Q: What does HSE06 hybrid DFT give for V2FeO5 in Cmcm, orthorhombic?
A: The calculated band gap is 1.4 eV.

Q: What does HSE06 hybrid DFT give for rhodium tetrafluoride in Fdd2, orthorhombic?
A: The calculated band gap is 1.9 eV.

Task: estimate the r2SCAN meta-GGA result for Sn3AlCa4 in Pmm2, orthorhombic.
Answer: calculated band gap 0.0 eV

Q: What does HSE06 hybrid DFT give for BaAg2BiF8 in Pmn21?
A: The calculated band gap is 0.0 eV.

Q: What does HSE06 hybrid DFT give for BiCa2Ba2SbS in I4mm, tetragonal?
A: The calculated band gap is 1.0 eV.

Q: What does HSE06 hybrid DFT give for Ba2AlSnSe5 in Cmc21?
A: The calculated band gap is 0.0 eV.

Task: estimate the HSE06 hybrid DFT result for YbZn2P2 in P-3m1.
Answer: calculated band gap 0.8 eV

Task: estimate the HSE06 hybrid DFT result for NaClF6 in C2/m, monoclinic.
Answer: calculated band gap 4.1 eV

Task: estimate the r2SCAN meta-GGA result for Ga4Ru2NiY in R-3m, rhombohedral.
Answer: calculated band gap 0.0 eV

Q: What does HSE06 hybrid DFT give for Be2Ge2As3P in C2, monoclinic?
A: The calculated band gap is 1.3 eV.

Q: What does HSE06 hybrid DFT give for PaNiCsS3 in P21/m, monoclinic?
A: The calculated band gap is 1.1 eV.

Task: estimate the HSE06 hybrid DFT result for AlNiCoFe in F-43m, cubic.
Answer: calculated band gap 0.0 eV